Computed values

Formula & Space group & Functional & Result \\
\hline
PuZnCsCl$_{6}$ & No. 149 & r2SCAN+rVV10 & absolute local spin moment on Pu including SOC 4.54 μB; total spin moment (SOC included) 4.86 μB per formula unit \\
RuNi$_{4}$Sc$_{5}$ & No. 123 & r²SCAN & unscreened plasma frequency 5.20 eV; v$_{F}$,rms 5.30 ×10⁵ m/s; ρ$_{0}$ × λ 10.2 ×10⁻¹⁶ Ω m²; minimum plasma frequency 5.00 eV; maximum Drude plasma frequency 5.59 eV; best-axis ρλ 9.22 ×10⁻¹⁶ Ω m² \\
Y2Pd3Ga5 & Ibam & r²SCAN & wavelength of the dip in reflectivity 420 nm; dip reflectance 42 % \\
Tb$_{9}$Sb$_{5}$O$_{5}$ & No. 85 & r²SCAN & average QTAIM charge of Tb 1.80 e; average QTAIM charge of Sb -1.80 e; average QTAIM charge of O -1.44 e \\